Calculations on ScWO4Cl (#129) with r²SCAN yield a net magnetic moment of 0.00 μB/atom.
Calculations on Sr2Sb2O7 (Imma) with r²SCAN yield a shear modulus of 89 GPa and a Young's modulus of 222 GPa.
Calculations on Lu7AgGe4O20 (#1) with r²SCAN yield a volume of 13.3 Å³/atom.
Calculations on the Y2C3 (211) surface (#220) with r2SCAN+rVV10 yield a surface energy of 1.44 J/m2.
Calculations on BN (P-62c) with r2SCAN+rVV10 yield a barrier to sliding of 0.03 meV/Å² and a barrier to sliding, at the harder gap if there are two of 0.03 meV/Å².
With r²SCAN, we obtain for Sc3CoGa2 (#123) a volume of 17.7 Å³/atom.
With r²SCAN, we obtain for the CaAlSiN3 (001) surface (#9) (remark: may be polar) a surface energy of 2.30 J/m2.
Calculations on Mg2CdAs2 (#186) with r²SCAN yield a net magnetic moment of 0.00 μB/atom.
Calculations on the (105) surface of SrPd2As2 (I4/mmm) with GGA-PBEsol yield a surface energy of 0.78 J/m2.
With HSE06, we obtain for Li11RhMo6O24 (P1) a formation energy of -2.07 eV/atom.
Experiment gives TiO2 (phase not stated) a formation enthalpy of -939.7 kJ/mol (298.15 K). With r2SCAN+U, we obtain for TiO2 (#12) a formation energy of -3.28 eV/atom.
Calculations on Ba6Ga10Al2O23(O2) (#1) with HSE06 yield a calculated band gap of 4.95 eV.
Calculations on the GeS2 (111) surface (#43) with r²SCAN yield a surface energy of 0.19 J/m2.
Calculations on Ta4CoSe2 (#139) with r2SCAN+rVV10 yield a net magnetic moment of 0.34 μB/atom.
Calculations on SrBiAlTiO6 (#146) with r²SCAN yield a formation energy of -2.85 eV/atom.
Calculations on EuBO3 (#11) with r²SCAN yield a mean surface energy of the equilibrium shape of 0.66 J/m², a share of the equilibrium shape on its main form of face of 63 %, a flatness of the equilibrium shape of 1.4, an elongation of the equilibrium shape of 1.06, a sphericity of the equilibrium shape of 0.80 and a formation energy of a 5 nm particle of -2.900 eV per atom.
Calculations on the HfTa2C2 (01-18) surface (#166) with r²SCAN yield a work function of 3.56 eV.
With RPBE, we obtain for the ZrNi2Zn3 (101) surface (#44) (remark: on the Ni2Zn side of (101), next to Ni, Zn and Zr) an energy of N2's fragments side by side in RPBE of 0.65 eV.
Calculations on the Co2ZnGa4Ge (-111) surface (#2) with r²SCAN (remark: on the CoGaGe side of (−111), next to Co) yield a barrier to splitting adsorbed H2 in r2SCAN of 0.06 eV and an energy of H2's fragments side by side in r2SCAN of -0.77 eV.
Calculations on Hf10C6As5 (P2/m) with r²SCAN yield a bulk modulus of 156 GPa.
Calculations on ScMoB4 (Pbam) with r²SCAN yield a formation energy of -0.66 eV/atom.
With r²SCAN, we obtain for Zn3Ga6Ge3As4P8 (#5) a shear modulus of 53 GPa and a Young's modulus of 130 GPa.
With HSE06+D3, we obtain for LiMgInTe3 (#20) a calculated band gap of 2.59 eV.
Calculations on the Sc4Se3SCl4 (010) surface (#13) with r2SCAN+D4 yield an ionization energy of 6.50 eV.
With r²SCAN, we obtain for Zr4SiB2N2 (#187) a volume of 12.9 Å³/atom.
Calculations on the Fe2GaB2 (061) surface (#65) with r²SCAN yield a surface energy of 1.77 J/m2.
Calculations on Mg2CdSe3 (#164) with r²SCAN yield a net magnetic moment of 0.00 μB/atom.
Calculations on FeGe16Si6O44(PO4) (#1) with r²SCAN yield a formation energy of -2.08 eV/atom.
Calculations on Mg4NiO5 (#40) with r2SCAN+U yield a density of 4.16 g/cm³.
With HSE06, we obtain for CsY3In2Se6 (#2) a calculated least direct gap of 2.47 eV.
Calculations on HfSb5Se12 (#2) with r2SCAN+rVV10 yield a density of 5.63 g/cm³, an energy above competing phases of 84 meV/atom and a cohesive energy of 3.33 eV/atom.
With r²SCAN, we obtain for LiY7Si8 (Pmmn) a volume of 21.4 Å³/atom.